Calculated properties

With a search for other structures (r²SCAN, from learned potentials' guesses), we obtain for Ca<sub>3</sub>PdGe<sub>3</sub> (space group C2/m) an energy above this phase of the most stable alternative polymorph from a structure search of 37 meV/atom.